At the r²SCAN level, TaGeAs in P4/nmm shows a mean Bader charge (Ta) of 1.34 e, a mean Bader charge (Ge) of -0.46 e and a mean Bader charge (As) of -0.88 e.
According to r²SCAN, CaV2Ru3 in P4/mmm has a mean Bader charge (Ca) of 1.19 e, a mean Bader charge (V) of 1.16 e and a mean Bader charge (Ru) of -1.17 e.